Computed values

crystal; symmetry; system; functional; remark; result
gas-phase reaction CuCp(NH3) → CuCp + NH3; -; -; a collision-limit estimate on ωB97M(2)//PBE0-D3(BJ); not checked against measurements; "log10 of the upper limit to the high-pressure-limit rate constant (s⁻¹) at 200 °C -2.1; log10 of the upper limit to the high-pressure-limit rate constant (s⁻¹) at 300 °C 1.0; log10 of the upper limit to the high-pressure-limit rate constant (s⁻¹) at 400 °C 3.2"
AlN(0001), with OH on three in four of the top Al atoms and H2O on the rest; -; "Cl atom (in Cl3Hf; bonded to Hf; accepting an H bond from O; one of 3 alike) of reacted HfCl4 (split into Cl3Hf (on O) and Cl (with no bond to the surface)), coverage 1.00 per nm²"; r2SCAN ΔSCF on r2SCAN+rVV10 geometries; "not checked against measurements; the slab has an unscreened polarization field; the surface is metastable, as it has a lower form; other products may be lower"; "Cl 2p3/2 CLS vs. Hf-bonded Cl in gas-phase HfCl4 -2.96 eV; initial-state component of the Cl 2p3/2 binding energy shift with respect to Cl bound to Hf in gaseous HfCl4 -1.93 eV; final-state relaxation contribution to the Cl 2p3/2 chemical shift from chlorine bonded to hafnium in the free HfCl4 molecule -1.03 eV"
HexSH adsorbed on bare β-Mo2N(001); -; coverage 0.69 per nm², intact; r2SCAN+rVV10; "the surface is metastable, as it has a lower form; at best metastable, as a reacted form is lower in r2SCAN+rVV10"; "shortest S_ads–Mo_surf bond distance 2.53 Å; largest change in sulfur-carbon bond length on adsorption 0.018 Å; largest change in carbon-hydrogen bond length on adsorption 0.017 Å; largest-magnitude change in C-C bond length on adsorption (signed) -0.010 Å"
indium gallium zinc oxide (InGaZnO4); No. 10; lithium-on-zinc substitution, Ga and Zn ordered in rows, charge 0, spin 1/2, about C1 symmetry, nucleus: O with 1 Li at 1.95 Å and 3 In at 2.13 to 2.14 Å, 2.84 Å from the atom with the most spin; hybrid DFT (HSE06); -; "principal component of A(¹⁷O) with the smallest absolute value -0.06 MHz; ¹⁷O A-tensor eigenvalue of intermediate magnitude 0.20 MHz; oxygen-17 hyperfine interaction tensor eigenvalue farthest from zero -18.3 MHz; core-polarization contribution to the ¹⁷O isotropic hyperfine coupling constant 4.94 MHz"
fourth transition state in the aqueous cleavage of the Si-N bond of Si(NH2)2(OH)-NHSiH3 (a cluster model of silicon nitride) by NH3; -; "3 further explicit waters, etchant at 1 mol/L, associative path; at this point: Si-N breaks"; B3LYP-D4/C-PCM; -; "Si-N bond distance (bond to the leaving group) 2.542 Å; magnitude of the imaginary vibrational frequency 122 cm⁻¹"
bare ruthenium(0001); -; 2,2,6,6-tetramethyl-3,5-heptanedione (enol) adsorbed, surface cell area 1.57 nm²; transition-state theory on rev-vdW-DF2//r2SCAN+rVV10; this method missed its lab check on desorption; "molecular desorption activation energy from the local Arrhenius slope at 250 °C 1.98 eV; base-10 logarithm of the rate constant for desorption of the intact molecule in s⁻¹ at 150 °C -3.3; base-10 logarithm of the rate constant for desorption of the intact molecule in s⁻¹ at 250 °C 1.2; base-10 logarithm of the rate constant for desorption of the intact molecule in s⁻¹ at 350 °C 4.3; base-10 logarithm of the rate constant for desorption of the intact molecule in s⁻¹ at 450 °C 6.4"
P21/c monoclinic phase of Hf0.5Zr0.5O2 with Ge dopants on 3.12% of cation sites and Ti co-dopants on 3.12%; -; fully relaxed Hf15Zr15GeTiO64 supercell, one special quasi-random structure; r2SCAN+rVV10; not checked against measurements; "shortest cell edge in the pseudocubic setting 5.097 Å; bpc (apc ≤ bpc ≤ cpc) 5.168 Å; longest pseudocubic axis 5.293 Å"
the gas-phase dissociative ionization e⁻ + (CH2SiCl2)2 → C2H4Cl3Si2 (SMILES Cl[Si]1C[Si](Cl)(Cl)C1) + Cl⁺ + 2 e⁻; -; parent molecule: 1,1,3,3-tetrachloro-1,3-disilacyclobutane; ωB97M-V//ωB97X-D3(BJ); not checked against measurements; 0 K thermochemical limit for the reaction 17.80 eV